Computed values

α-cristobalite SiO₂(101) surface with 4.9 single silanol groups per nm², band of the O-H stretch of weakly hydrogen-bonded OH bonded to Si (the lower in wavenumber of 2 such; one mode per cell) at the reacting site before the step Sn-O-H* + HfCl4 → Sn-O-HfCl3* + HCl (earlier: SnCl4 binds at O-H and loses Cl as HCl, then H2O replaces the grafted group's Cl with OH, releasing HCl (three times)), cell covering 1.6 square nanometres / rev-vdW-DF2 (remark: not checked against measurements) / integrated IR absorption intensity per cell, polarised along the surface normal 15 km/mol